Formula & Space group & Case & Theory & Remark & Result \\
\hline
Zr_Pt defect in a free-standing 1T-PtSe2 monolayer & - & - & r2SCAN+rVV10 & - & stable charge state at midgap Fermi level 0.00 e \\
the aqueous cleavage of the Si-H bond of SiH(SiH3)2-H (a cluster model of silicon) by HF & - & 1 further explicit water, etchant at 1 mol/L, direct path with no adduct & LC-ωPBE-D3(BJ)/SMD//B3LYP-D4 & this method missed its lab check & ΔG(separated reactants → reactant complex) at 25 °C 27.3 kJ mol⁻¹; activation free energy ΔG‡ for Si–H scission with Si–F bond formation and H transfer at 25 °C (referenced to infinitely separated reactants) 153.9 kJ mol⁻¹; Gibbs free energy of the product complex relative to the separated reactants at 25 °C -27.8 kJ mol⁻¹ \\
hydroxylated m-HfO2(-111), OH_t = 2.3 nm⁻² and OH_br = 2.3 nm⁻² (t = terminal, br = bridging) & - & reaction O-H* + (O)2Hf(NMe2)2* → (O)3Hf(NMe2)* + HNMe2 (later ligand exchange; following O-H* + Hf(NMe2)4 → O-Hf(NMe2)3* + HNMe2 and then O-H* + O-Hf(NMe2)3* → (O)2Hf(NMe2)2* + HNMe2; the grafted Hf is bonded to four O of the surface), surface cell area 1.31 nm² & rev-vdW-DF2//r2SCAN+rVV10 & r2SCAN+rVV10 missed its lab check on barriers; may be largely strain; the path ends above the lowest product, and the step's own rise may be far lower & effective energy barrier including the desorption step (largest climb from any state to any later state) 1.82 eV \\
AlInSSe2 monolayer of the α-In2Se3 structure type, stacked Se-Al-S-In-Se upward from the bottom & - & polar initial geometry, 4-coordinated metal lower and 6-coordinated metal upper, then relaxed & HSE06 on r2SCAN+rVV10 geometries & not checked against measurements & out-of-plane polarization P_2D (positive upward) -14.45 pC/m; electrostatic potential difference (top vacuum minus bottom vacuum) -1.633 V \\
wurtzite AlN alloyed with Zn and Ge at 4.17% and 4.17% of the cation sites, respectively & - & σ = 0, Al44Zn2Ge2N48 SQS (one configuration), homogeneous P reversal, wurtzite → h-BN-like → inverted wurtzite & DFT (LDA) & not checked against measurements & switching barrier Eb 222.3 meV per formula unit; energy difference between the reversed and initial states at fixed dopant positions 1.8 meV per formula unit; ferroelectric polarization Ps along c, half of the total reversal 2P_s 136.6 μC cm⁻² \\
amorphous In-Zn oxide (In:Zn = 2:1) & - & O atom (neighbours Zn at 2.04 Å (which has 4 O), In at 2.14 Å (6 O), In at 2.17 Å (6 O), In at 2.21 Å (6 O)), defect-free, quenched sample 8, 1 eV broadening, energy scale calibrated to ZnO's measured peak & LAK with a full core hole on r2SCAN geometries & not checked against measurements; a learned potential made the glass & cross section at the 1st of 3 maxima in the O K-edge NEXAFS spectrum 0.96 Mb; O K-edge XANES peak height (absolute cross section, 2nd of 3 peaks) 0.71 Mb; O K-edge XAS peak height (absolute cross section, 3rd of 3 peaks) 0.84 Mb \\
ZB GaN containing 8.33% lithium and 16.7% hafnium (cation basis) & - & zero external stress, random alloy modelled by one Ga36Hf8Li4N48 SQS & DFT-r2SCAN & not checked against measurements & cell length a 4.583 angstrom \\
non-crystalline Ga-Zn oxide of metal composition Ga:Zn = 2:1 & - & Zn atom (bonded to 4 O at 1.92 to 2.06 Å), quenched, defect-free, sample ID 7 & r2SCAN with semicore states & such values missed their lab check; a learned potential made the glass & ⁶⁷Zn quadrupolar coupling constant C_Q 16.9 MHz \\
cubic niobium & Im-3m & (111) face, 16.2 Å slab model cut between planes separated by 0.95 Å, positions optimized in a (1×1) cell, niobium site 0.67 Å deeper than the outermost atom & DFT-r2SCAN & r2SCAN probably overstates the clean faces' magnetism & outward relaxation relative to the bulk-terminated position -0.09 angstrom; in-plane shift Δr∥ from the bulk lattice site 0.00 angstrom; q_Bader -0.21 e; nearest-neighbour Nb-Nb distance 2.782 angstrom; atomic moment μat 0.13 μ_B \\
clean rutile TiO2(110) & - & ordered monolayer of the alcohol C18H38O (R-OH → RO* + H*, R = octadecyl, H* on a surface anion), 2-molecule cell, 3.49 molecules/nm² & optB88-vdW on rev-vdW-DF2 geometries & not checked against measurements; sensitive to the slab's thickness; protons moved, so the layer isn't quite the equation's product & monolayer formation energy per molecule from the uncoated substrate and the vapor (negative values favorable) -3.35 eV \\
a-SiO2 with one OH per six Si and one extra Rh atom & - & defect charge +1, ensemble average over cells & DFT-r2SCAN & the glass is a bond-switching model & QTAIM charge of Rh at the start of migration 0.75 e; initial-state total magnetic moment for migration 2 μ_B; nearest-neighbour distance of Rh in the initial state of migration 2.28 angstrom; network deformation energy of the glass in the initial configuration of the diffusion hop 0.43 eV \\
CoCp2 adsorbed on Co/Si-terminated CoSi(100) precovered with 6.4 Cl per nm² & - & 1.56 nm² surface supercell & RPBE//rev-vdW-DF2 & the same calculation in rev-vdW-DF2 missed its lab check on clean surfaces; includes a transfer of charge that depends on the cell, and is probably overstated & binding energy to the surface (negative if bound) -1.13 eV \\
h-boron nitride & - & (B(N) + Mg(B)) complex, +3 charge state, lattice parameters fixed at experimental values & DFT-r2SCAN & such values missed their lab check & initial-state N 1s core-level binding energy shift relative to the pristine crystal for an atom 1.6 Å from the defect center 3.40 eV; initial-state N 1s core-level binding energy shift relative to the pristine crystal for an atom 1.7 Å from the defect center 3.40 eV; nitrogen 1s initial-state chemical shift in binding energy, referenced to the perfect lattice and averaged over the 2 atoms in the lower-valued of 2 distinct sets lying 2.7 Å from the centre of the defect 3.04 eV; initial-state ΔEB(N 1s) w.r.t. perfect crystal (one atom at r = 2.7 Å from defect center, higher-valued of 2 site types at this r) 4.43 eV; initial-state N 1s core-level binding energy shift relative to the pristine crystal for an atom 3.2 Å from the defect center 3.09 eV \\
3C-silicon carbide & - & Ag(Si) center, N↑ − N↓ equivalent to 3 μB at q = 0 and 2 μB at q = -1 & DFT-HSE06 & the spin is unsure; such barriers missed their lab check, and real ones can be far lower & Marcus barrier for electron capture in charge state 0 0.14 eV; classical hole-capture energy barrier from the crossing of the configuration-coordinate curves, initial charge -1 2.11 eV; Marcus activation energy for hole capture by the defect in charge state -1 1.78 eV \\
Ta(NMe2)5 adsorbed on clean Cu(100) & - & 0.99 intact molecules per nm² & rev-vdW-DF2 & the same calculation in r2SCAN+rVV10 missed its lab check & ΔE_ads (negative means binding) -1.04 eV \\
2H-aluminum nitride & - & P(N) center, N↑ − N↓ equivalent to 1 μB at q = +3 and 0 μB at q = +2 & DD-r2SCAN & the same atoms are lower as another defect; such values missed their lab check & emission FWHM at 0 K for electron capture in charge state +3 0.60 eV \\